Calculated properties

rutile SnO2 (P42/mnm), -2% biaxial strain in the (110) plane by AM05 → lowest zone-centre optic mode frequency (negative when imaginary) 69.88 cm-1